Q: What does optB88-vdW give for Ba₃C in No. 67?
A: The computed band gap is 0.0 eV.

Q: What does vdW-DF-C09 give for Sr4Ca4Mg3Ag in P1 (at 4 GPa)?
A: The computed band gap is 0.0 eV.

Q: What does PBEsol+DMFT give for Ni₂S₂ClI in No. 25?
A: The computed band gap is 0.0 eV.

Q: What does r2SCAN+rVV10 give for RuPdP in F-43m?
A: The computed band gap is 0.0 eV.

Q: What does GW (G₀W₀@r2SCAN) give for Ca₁₀N₄SeS₃ in No. 1?
A: The computed band gap is 2.3 eV.

Task: estimate the AK13 result for α-zinc pyrovanadate (under 3 GPa).
Answer: computed band gap 2.5 eV

Task: estimate the r2SCAN0 result for Sc2SSe2 in Immm.
Answer: computed band gap 2.2 eV

Q: What does RS-DDH give for InAcOSe₂ in No. 129?
A: The computed band gap is 2.0 eV.

Q: What does GGA-PBEsol give for Ni₃Co₅Ir₂ in No. 156?
A: The computed band gap is 0.0 eV.

Task: estimate the PBEsol+DMFT result for Mn2CoPb in F-43m (on the lattice of Mn2CoGe).
Answer: computed band gap 0.0 eV

Task: estimate the N12-SX result for TaVSi2As2 in P4mm.
Answer: computed band gap 0.0 eV

Task: estimate the vdW-DF-C09 result for KRbS₅ in No. 8 (in the unit cell of RbKSe₅).
Answer: computed band gap 1.1 eV